First-principles data

compound & space group & case & method & remark & result \\
\hline
La4PdZn & P4/mcc & In-for-Pd substitution (In_Pd), 1 out of 4 & EV93 & - & average DOS within approximately ±0.4 eV of the Fermi level 1.337 states/eV per atom \\
GaIn3PSb3 & R3m & neutral Sb vacancy (V_Sb) (next to 1 Ga and 3 In), cell size N_atoms = 32 & r²SCAN & - & average DOS within approximately ±0.4 eV of the Fermi level 0.138 states/eV per atom \\
rutile O2W & P4_2/mnm & - & r²SCAN & - & average DOS within approximately ±0.4 eV of the Fermi level 0.297 states/eV per atom \\
AgAl2Ni & P4/mmm & Pt-for-Ni substitution (Pt_Ni), 1 out of 8 & LDA & - & average DOS within approximately ±0.4 eV of the Fermi level 0.275 states/eV per atom \\
Al2N8Si3Zn3 & Pm & - & GGA-PBEsol & - & average DOS within approximately ±0.4 eV of the Fermi level 0.126 states/eV per atom \\
OZr4 & R-3 & - & GGA-PBEsol & - & average DOS within approximately ±0.4 eV of the Fermi level 0.699 states/eV per atom \\
fcc Ag & - & substitutional In (In_Ag), 1 out of 27 & vdW-DF3-opt1 & doubtful & average DOS within approximately ±0.4 eV of the Fermi level 0.316 states/eV per atom \\
Ca2Pd6Sb & C2/m & Au substituting for Pd (10-fold site), 1 in 24 & GGA-PBEsol & - & average DOS within approximately ±0.4 eV of the Fermi level 0.466 states/eV per atom \\
FeNi4Zn3 & P4/mmm & Ag-for-Ni substitution (Ag_Ni) (next to 4 Fe, 4 Ni and 4 Zn), 25% Ag doping & MS1 & - & average DOS within approximately ±0.4 eV of the Fermi level 0.448 states/eV per atom; spin polarisation near the Fermi level -28.17 %; net spin magnetization integrated over the cell 3.439 μB; maximum atom-resolved spin moment 3.002 μB \\
La2Ni4AuSb3 & P-4m2 & neutral Ni vacancy (site 1 of 3), 30-atom cell & r2SCAN+rVV10 & - & average DOS within approximately ±0.4 eV of the Fermi level 0.546 states/eV per atom \\
NSr & C2/m & C-for-N substitution (C_N) (6-fold site), 1 out of 16 & HSE & - & average DOS within approximately ±0.4 eV of the Fermi level 0.420 states/eV per atom \\
Rh3W & P6_3/mmc & Sr-for-Rh substitution (Sr_Rh), 5.56% Sr doping & AM05 & - & average DOS within approximately ±0.4 eV of the Fermi level 0.794 states/eV per atom \\
C2SbSc3 & P6_3/mmc & - & GGA-PBEsol & - & average DOS within approximately ±0.4 eV of the Fermi level 0.532 states/eV per atom \\
AlBaGe & P6_3/mmc & neutral Ge vacancy (V_Ge), cell size N_atoms = 48 & GGA-PBEsol & - & average DOS within approximately ±0.4 eV of the Fermi level 0.563 states/eV per atom \\
Pd5AgP & P4/mmm & Pt substituting for Ag, 1 in 4 & rMS-RPBEl & - & average DOS within approximately ±0.4 eV of the Fermi level 0.576 states/eV per atom \\
Pd2PtZr & P4/mmm & Na-for-Zr substitution (Na_Zr), 1 out of 8 & r²SCAN & doubtful: the average over energy may be far from the value at the Fermi level itself, and can even change the other way & average DOS within approximately ±0.4 eV of the Fermi level 0.306 states/eV per atom \\
Ga2LaZn4 & P2/m & - & r2SCAN+D3(BJ)-ATM & - & average DOS within approximately ±0.4 eV of the Fermi level 0.294 states/eV per atom \\
HfCo2NiSi5 & P3m1 & - & optB86b-vdW & - & average DOS within approximately ±0.4 eV of the Fermi level 0.385 states/eV per atom \\
Fe2LaNP & Cmcm & - & HSE & - & average DOS within approximately ±0.4 eV of the Fermi level 0.368 states/eV per atom \\
N4YZr3 & Pm-3m & - & optB88-vdW & - & average DOS within approximately ±0.4 eV of the Fermi level 0.304 states/eV per atom \\
Y3NiIn3Si2 & P31m & neutral Y interstitial, 27-atom cell & LDA & - & average DOS within approximately ±0.4 eV of the Fermi level 0.544 states/eV per atom \\
Au4Ag7 & P-6m2 & Cd substituting for Au (11-fold site), 1 in 16 & optB88-vdW & - & average DOS within approximately ±0.4 eV of the Fermi level 0.286 states/eV per atom \\
CeNbO4 & C2/c & - & PBEsol+SOC & - & average DOS within approximately ±0.4 eV of the Fermi level 1.288 states/eV per atom; maximum atom-resolved spin moment 0.718 μB; maximum on-site orbital magnetic moment (absolute value) 0.812 μB \\
CoCuIn2 & P4/mmm & - & GGA-PBEsol & - & average DOS within approximately ±0.4 eV of the Fermi level 0.495 states/eV per atom; maximum atom-resolved spin moment 0.679 μB \\
CoNi2Sb & P4/mmm & Sn-for-Sb substitution (Sn_Sb), 25% Sn doping & optB88-vdW & - & average DOS within approximately ±0.4 eV of the Fermi level 0.999 states/eV per atom \\
delafossite CoO2Pd & R-3m & Cd-for-Co substitution (Cd_Co), 1 out of 7 & MGGAC & doubtful & average DOS within approximately ±0.4 eV of the Fermi level 0.185 states/eV per atom \\
BaCu6As2 & P4/mmm & P substituting for As, 1 in 8 & rev-vdW-DF2 & - & average DOS within approximately ±0.4 eV of the Fermi level 0.300 states/eV per atom \\
Zr2MnZn & P4/mmm & neutral Zr-on-Zn antisite, 32-atom cell & HSE & - & average DOS within approximately ±0.4 eV of the Fermi level 0.642 states/eV per atom \\
HfNbO8Ti2 & Pmm2 & - & r²SCAN & - & average DOS within approximately ±0.4 eV of the Fermi level 0.434 states/eV per atom \\
CrRuTa2 & Fm-3m & neutral Ru vacancy (V_Ru), cell size N_atoms = 32 & MS-PBEl & - & average DOS within approximately ±0.4 eV of the Fermi level 0.453 states/eV per atom \\
Cu13Pd2 & P-1 & - & r2SCAN+SOC & - & average DOS within approximately ±0.4 eV of the Fermi level 0.302 states/eV per atom \\
Ni3CuAl2 & P4/mmm & neutral Ni vacancy (next to 8 Al and 6 Ni), 24-atom cell & GGA-PBEsol & doubtful: the average over energy may be far from the value at the Fermi level itself, and can even change the other way & average DOS within approximately ±0.4 eV of the Fermi level 0.468 states/eV per atom \\